{"formula": "C₁₀H₆Br₂CuI₄N₂", "sg": "P-1, triclinic", "xc": "HSE06+D3(BJ)", "magnetic moment per atom [μB per atom]": 0.04}
{"formula": "C12H12S4", "sg": "P21/c", "case": "at 2 GPa", "xc": "r2SCAN+D3(BJ)", "maximum first-shell C–neighbour separation r_max [Å]": 1.490, "volumetric strain [%]": -9.533}
{"formula": "TiPtRu₂Si₄", "sg": "Pm, monoclinic", "case": "same cell size and shape as TiPtNi₂Si₄", "xc": "DFT (r2SCAN)", "calculated band gap [eV]": 0.00}
{"formula": "Cu₂BiSbS₂Cl₄", "sg": "Amm2, orthorhombic", "xc": "B3PW91", "calculated lowest direct band-gap energy E_dir [eV]": 1.847, "optical transition energy (median) [eV]": 6.353}
{"formula": "Cd₄BeS₅", "sg": "I-4m2, tetragonal", "xc": "DFT (PBEsol)", "volume per atom [Å^3/atom]": 22.4}
{"formula": "TiSb₃P", "sg": "Pm, monoclinic", "case": "under uniaxial strain of +3% in the [010] direction", "xc": "DFT (LDA)", "average DOS within approximately ±0.2 eV of the Fermi level [states/eV per atom]": 0.729, "energy difference ΔE with respect to the unstrained lattice [meV per atom]": 5.490, "uniaxial stress (+ tensile, − compressive) [GPa]": 1.806}
{"formula": "Hg₃SnS₄", "sg": "Pm-3m, cubic", "xc": "DFT (LDA)", "remark": "without LO-TO splitting", "highest phonon wavenumber at q = 0 (without LO–TO splitting) [cm⁻¹]": 270}
{"formula": "Zr₂Ru₃IrSi₂Ge", "sg": "Amm2, orthorhombic", "xc": "DFT (PBEsol)", "heat of formation [eV per atom]": -0.75}
{"formula": "LaIrCoO6", "sg": "P312", "case": "at 8 GPa", "xc": "DFT (r2SCAN)", "volume per atom [Å^3/atom]": 12.2}
{"formula": "CsRbHgTe", "sg": "F-43m", "xc": "DFT (PBEsol)", "volume per atom [Å^3/atom]": 40.5}
{"formula": "Ti₂NbCo₆Ni₃", "sg": "R3m, rhombohedral", "case": "ε_biax = -1% in the (11-20) plane", "xc": "DFT (r2SCAN)", "volume per atom [Å^3/atom]": 11.3}
{"formula": "Na₂LaYS₄", "sg": "I-4m2, tetragonal", "xc": "PET-MAD-S 1.6 (machine-learned potential)", "Hill-averaged shear modulus G_H [GPa]": 32.78, "aggregate Young's modulus Y (VRH) [GPa]": 80.91, "elastic modulus C11 [GPa]": 131.6, "elastic modulus C12 [GPa]": 28.54, "elastic modulus C13 [GPa]": 23.73, "elastic modulus C33 [GPa]": 66.00}
{"formula": "Ru₂RhAl", "sg": "P4/mmm, tetragonal", "xc": "DFT (PBEsol)", "elastic modulus C13 [GPa]": 209.4, "elastic modulus C33 [GPa]": 378.3, "elastic modulus C44 [GPa]": 143.4, "Poisson's ratio ν_H in the Hill approximation": 0.344, "longitudinal sound velocity v_l (polycrystalline) [km s⁻¹]": 6.115, "shear sound speed (polycrystalline) [km s⁻¹]": 2.983}
{"formula": "PtIn4", "sg": "Im-3m", "xc": "PET-OMat-S (machine-learned potential)", "bulk modulus B [GPa]": 61}
{"formula": "NiSiP₂", "sg": "P-4m2, tetragonal", "xc": "GAM", "elastic modulus C13 [GPa]": 88.76, "elastic modulus C33 [GPa]": 194.9, "elastic modulus C44 [GPa]": 63.69, "Poisson's ratio ν_H in the Hill approximation": 0.297, "longitudinal sound velocity v_l (polycrystalline) [km s⁻¹]": 6.965, "shear sound speed (polycrystalline) [km s⁻¹]": 3.744}
{"formula": "NbVSi₃C₅", "sg": "P3m1, trigonal", "xc": "DFT (PBEsol)", "ρ [g/cm^3]": 4.275, "average distance from each atom to its closest neighbor [Å]": 1.912, "lattice parameter a [Å]": 3.118, "cell parameter along the c axis [Å]": 13.30, "⟨d_NN⟩ (V site, 4-fold coordination) [Å]": 1.940}
{"formula": "Ni4PdAl3", "sg": "P4/mmm", "xc": "PET-OMat-S (machine-learned potential)", "elastic modulus C44 [GPa]": 108.7, "Poisson's ratio ν_H in the Hill approximation": 0.315, "longitudinal sound velocity v_l (polycrystalline) [km s⁻¹]": 6.023, "shear sound speed (polycrystalline) [km s⁻¹]": 3.131, "elastic Debye temperature θ_D [K]": 452.5}
{"formula": "Ba5Sr3Ca2Zn2", "sg": "I4mm", "case": "I4mm order with 29% unlike pairs", "xc": "r2SCAN+SOC", "average DOS within approximately ±0.4 eV of the Fermi level [states/eV per atom]": 1.230}
{"formula": "Zr3InN", "sg": "Pm-3m", "xc": "MS2", "remark": "doubtful: it includes the strain energy of another functional's geometry", "heat of formation [eV per atom]": -0.96}
{"formula": "GeCl₂Br₂", "sg": "C2/c, monoclinic", "xc": "rev-vdW-DF2", "volume per atom [Å^3/atom]": 31.3}
{"formula": "AgSn", "sg": "Cmcm", "xc": "DFT (LDA)", "calculated band gap [eV]": 0.00}
{"formula": "C₈H₈BrNSe₂", "sg": "P2₁, monoclinic", "xc": "SOGGA11", "calculated lowest direct band-gap energy E_dir [eV]": 1.677}
{"formula": "Bi2SbTe3", "sg": "P-3m1", "xc": "HSEsol", "calculated band gap [eV]": 0.00}
{"formula": "Ta", "sg": "Fm-3m", "xc": "optB88-vdW", "remark": "doubtful: the cell is unstable against strain in DFT", "elastic modulus C11 [GPa]": 112.0, "elastic modulus C12 [GPa]": 230.7, "elastic modulus C44 [GPa]": 54.89}
{"formula": "Fe₂In₃", "sg": "P-3m1, trigonal", "case": "ε_biax = +1% in the (0001) plane", "xc": "DFT (PBEsol)", "ε_⊥ (normal to the (0001) plane) [%]": -0.357}
{"formula": "GeF₄", "sg": "C2/c, monoclinic", "case": "ε_biax = +1% in the (010) plane", "xc": "rVV10", "energy difference ΔE with respect to the unstrained lattice [meV per atom]": 0.223, "mean biaxial stress (tension positive) [GPa]": 0.243}
{"formula": "MgInSnSb", "sg": "P4mm, tetragonal", "case": "same cell size and shape as MgInSnBi", "xc": "DFT (PBEsol)", "average distance from each atom to its closest neighbor [Å]": 3.202, "⟨d_NN⟩ (Sb site, 12-fold coordination) [Å]": 3.331}
{"formula": "LiAlS₂", "sg": "R3m, rhombohedral", "xc": "r2SCAN50", "calculated band gap [eV]": 5.85}
{"formula": "HgAg4As2", "sg": "R-3m", "xc": "DFT (PBEsol)", "calculated band gap [eV]": 0.00}
{"formula": "Ag₄CuCl₅", "sg": "R3m, rhombohedral", "xc": "DFT (PBEsol)", "volume per atom [Å^3/atom]": 23.5}
{"formula": "Mn₃AlTe₆", "sg": "Pm, monoclinic", "case": "at a pressure of 1.5 GPa", "xc": "DFT (r2SCAN)", "magnetic moment per atom [μB per atom]": 1.15}
{"formula": "SrB₂PtO₆", "sg": "R-3, rhombohedral", "xc": "mBJ", "hole effective mass m_h* harmonically averaged over directions [m_0]": 2.721}